ωB97M-V/SMD//B3LYP-D4 run on the aqueous cleavage of the Zn-O bond of Zn(OH)(H2O)2-OIn(OH)2(H2O) (a cluster model of an oxide of In, Ga, Zn or Sn, such as IGZO or ITO) by water, 3 further explicit waters, in pure water, hydrolysis (remark: this method missed its lab check; the change with temperature is unreliable; the metal has fewer neighbors than in many solids, so may react far more easily than its film; the metal may hold too few waters; ωB97M-V's barriers on metals are below measured ones; forms with a further bridge, which can be much lower, were left out) finished: log10 k (Eyring, per bond, k in s⁻¹, 80 °C, pure water) = 7.1, activation free energy at 160 °C (largest rise from the reactants or any earlier minimum) = 43.3 kJ/mol, log10 k (Eyring, per bond, k in s⁻¹, 160 °C, pure water) = 7.7
ωB97M-V/C-PCM//B3LYP-D4 run on HCl-induced splitting of InCl2(H2O)-NHIn(OH)2(H2O) (InN model cluster) at its In–N bond under aqueous conditions, route starting with metal binding of the new group, in 1 M pre-associated etchant with 3 extra explicit solvent waters (remark: this method missed its lab check; the change with temperature is unreliable; the metal has fewer neighbors than in many solids, so may react far more easily than its film; the metal may hold too few waters; ωB97M-V's barriers on metals are below measured ones; forms with a further bridge, which can be much lower, were left out) finished: log10 of the per-bond transition state theory rate in s⁻¹ at 80 °C with 1 M preformed etchant complex = 2.4
LC-ωPBE-D3(BJ)/SMD//B3LYP-D4 run on aqueous oxidation of the Si-H bond of Si(OH)-H on an edge of a ten-atom cage cut from silicon and capped with H, as on a (100) face (a cluster model of silicon) by ClO⁻, reactants plus 3 explicit H2O, etchant conc. 1 M, multistep oxidative route (remark: this method missed its lab check; the change with temperature is unreliable; only the oxidant's O transfer was searched, and its Cl transfer may be much faster) finished: log10 k (Eyring, per bond, k in s⁻¹, 80 °C, 1 M etchant) = -2.3
r2SCAN-D4/SMD//B3LYP-D4 run on aqueous Sn-O scission with HF2⁻ as the etching species (Sn(OH)3-OSn(OH)3 cluster for SnO2), 4 additional explicit H₂O, etchant at 1 mol L⁻¹, path starting with binding of the new group at the metal center (remark: this method missed its lab check; the change with temperature is unreliable; the metal has fewer neighbors than in many solids, so may react far more easily than its film; the metal may hold too few waters; ωB97M-V's barriers on metals are below measured ones; forms with a further bridge, which can be much lower, were left out) finished: log10 k (Eyring, per bond, k in s⁻¹, 80 °C, 1 M etchant) = 4.7
ωB97M-V/C-PCM//B3LYP-D4 run on the aqueous cleavage of the Si-O bond of Si(OSiH3)(OH)F-OSiH3 (a cluster model of SiO2) by two HF, 3 further explicit waters, etchant at 1 mol/L, its parts already together, associative path (remark: this method missed its lab check; the change with temperature is unreliable) finished: log10 of the per-bond transition state theory rate in s⁻¹ at 80 °C with 1 M preformed etchant complex = 2.1
ωB97M-V/C-PCM//B3LYP-D4 run on the aqueous cleavage of the Si-C bond of Si(OH)F2-CH3 (a cluster model of a low-k organosilicate) by NH2O⁻, 3 further explicit waters, etchant at 1 mol/L, associative path (remark: this method missed its lab check; the change with temperature is unreliable) finished: log10 k (Eyring, per bond, k in s⁻¹, 80 °C, 1 M etchant) = -6.5
LC-ωPBE-D3(BJ)/SMD//B3LYP-D4 run on the aqueous cleavage of the Si-N bond of Si(NH2)2(OH)-NHSiH3 (a cluster model of silicon nitride) by water (helped by HF), 3 further explicit waters, etchant at 1 mol/L, associative path (remark: this method missed its lab check; the change with temperature is unreliable; probably overstates the barrier, as another protonated group would leave first; ωB97M-V's Si-N barriers are far below those from measured etch rates) finished: log10 k (Eyring, per bond, k in s⁻¹, 80 °C, 1 M etchant) = 2.1
LC-ωPBE-D3(BJ)/SMD//B3LYP-D4 run on Hf–O rupture in Hf(OH)3–OTi(OH)3 by H3O⁺-accompanied HF in aqueous medium (cluster model, doped or mixed HfO2), route starting with metal binding of the new group, in 1 M pre-associated etchant with 3 extra explicit solvent waters (remark: this method missed its lab check; the change with temperature is unreliable; the metal has fewer neighbors than in many solids, so may react far more easily than its film; the metal may hold too few waters; ωB97M-V's barriers on metals are below measured ones; forms with a further bridge, which can be much lower, were left out) finished: log10 of the per-bond transition state theory rate in s⁻¹ at 80 °C with 1 M preformed etchant complex = 1.9